Simulation summary

C54 TiSi2 (Fddd), Ta migration by the vacancy mechanism, path: the lowest for long-range travel, on Ti's site, paired with a vacancy of Ti
functional: RPBE
remark: a rival form or path lies close; not checked against measurements
migration volume (positive if pressure raises the barrier): 10.4 Å^3
dE_m/dε for in-plane biaxial strain, (001) plane (ε > 0 in tension): -128 meV/%
strain coefficient of the migration energy under uniaxial tension along [100]: -29 meV/%

zinc-blende GaSb (F-43m), H migration by the interstitial mechanism, path: the lowest for long-range travel, charge +1
functional: r²SCAN
remark: a rival form or path lies close; not checked against measurements
migration volume (positive if pressure raises the barrier): -5.1 Å^3
strain derivative of the migration barrier for biaxial strain in the (001) plane (tensile positive), minimum over orientations: -5 meV/%
strain derivative of the migration barrier for biaxial strain in the (001) plane (tensile positive), maximum over orientations: 32 meV/%
smallest signed change in migration barrier per unit tensile strain over all orientations, uniaxial stress along [110]: -7 meV/%
highest change in migration barrier per unit tensile strain over all orientations, uniaxial stress along [110]: 16 meV/%

4H-silicon carbide (P6₃mc), Ge interstitial migration, path: the lowest for long-range travel within one plane, charge 0
functional: r²SCAN
remark: a rival form or path lies close; not checked against measurements
migration volume (positive if pressure raises the barrier): -3.8 Å^3
dE_m/dε for in-plane biaxial strain, (001) plane (ε > 0 in tension): 150 meV/%
smallest signed change in migration barrier per unit tensile strain over all orientations, uniaxial stress along [100]: -58 meV/%
highest change in migration barrier per unit tensile strain over all orientations, uniaxial stress along [100]: 211 meV/%

CuAu-type In₀.₅Ga₀.₅As, P interstitial migration, an ordered alloy, path: the lowest for long-range travel within one plane, charge +1
functional: HSE
remark: a rival form or path lies close; not checked against measurements
migration volume (positive if pressure raises the barrier): -4.0 Å^3
dE_m/dε for in-plane biaxial strain, (001) plane (ε > 0 in tension): 98 meV/%
minimum strain derivative of the migration barrier over orientations, for tensile strain under uniaxial stress along [100] of the tetragonal cell: 33 meV/%
maximum strain derivative of the migration barrier over orientations, for tensile strain under uniaxial stress along [100] of the tetragonal cell: 64 meV/%